Calculated properties

Formula & Symmetry & System & Functional & Remark & Result \\
\hline
In1 Na1 S2 & P3m1 & - & PET-OMat-S (machine-learned potential) & - & lowest optical phonon at the zone centre (negative if imaginary) 83.76 cm⁻¹ \\
Ag1 Al1 F6 Na1 & C2 & - & DFT-r2SCAN & - & lowest optical phonon at the zone centre (negative if imaginary) 54.65 cm⁻¹ \\
CsK4Cl5 & Immm & - & DFT-PBEsol & - & lowest optical phonon at the zone centre (negative if imaginary) 39.54 cm⁻¹; mean electronic relative permittivity 2.415; long-wavelength refractive index (mean over directions) 1.554 \\
ordered Mg$_{0.75}$Cd$_{0.25}$S & P$\bar{4}$m2 & - & PET-OMAD-S (machine-learned potential) & - & lowest optical phonon at the zone centre (negative if imaginary) 58.18 cm⁻¹ \\
Ga1 Mg1 Pd1 & P$\bar{6}$m2 & - & DFT-r2SCAN & - & lowest optical phonon at the zone centre (negative if imaginary) 82.01 cm⁻¹; resistivity from phonons at 300 K (in the basal plane) 6.882 μΩ cm; resistivity from phonons at 300 K (along c) 17.01 μΩ cm; electron-phonon coupling constant λ 0.314; electrons' mean free path at 300 K 14.74 nm \\
As1 Ga1 S4 & I$\bar{4}$ & - & PET-OMAD-S+D3(BJ) (machine-learned potential) & doubtful: it relaxed to a cell whose proportions differ from the given one's by over 8% & lowest optical phonon at the zone centre (negative if imaginary) 89.89 cm⁻¹ \\
Mg1 O2 Sn1 & I4mm & (100) biaxial strain, ε = -0.5% & r2SCAN+D3(BJ) & - & lowest optical phonon at the zone centre (negative if imaginary) 220.3 cm⁻¹ \\
Ca2 Li1 N1 S1 & P4/mmm & - & DFT-PBEsol & - & lowest optical phonon at the zone centre (negative if imaginary) 79.19 cm⁻¹; onset of strong absorption (10 per μm) 2.594 eV; reflectance at 589 nm 23.69 %; refractive index at 589 nm 2.889; extinction coefficient at 589 nm 0.135; refractive index at 193 nm 1.895 \\
ordered Sn$_{0.4}$Si$_{0.2}$Ge$_{0.4}$ & Cm & - & DFT-PBEsol & - & lowest optical phonon at the zone centre (negative if imaginary) 36.12 cm⁻¹ \\
Al1 Cu2 In1 S2 Se2 & P1 & - & DFT-r2SCAN & - & lowest optical phonon at the zone centre (negative if imaginary) 66.96 cm⁻¹ \\
Cu2 Se2 Si1 Te1 & Imm2 & - & DFT-r2SCAN & - & lowest optical phonon at the zone centre (negative if imaginary) 55.30 cm⁻¹; mean lattice thermal conductivity at 300 K 6.169 W/(m K); mean lattice thermal conductivity at 300 K with a single isotope of each element 6.273 W/(m K) \\
Ag1 Te1 Tl1 & Pnma & - & DFT-r2SCAN & - & lowest optical phonon at the zone centre (negative if imaginary) 21.60 cm⁻¹ \\